{"compound": "P-4m2 GaAlAs2 doped with 1.4×10²¹ cm⁻³ Se (6.25% of the As sites)", "system": "ordered alloy, periodic dopants in charge state q = 0, undoped lattice parameters from r2SCAN, w/o SOC", "method": "HSE06 on r²SCAN geometries", "remark": "this method missed its lab check", "calculated energy gap change due to doping, between the band edges of host character [eV]": 0.003}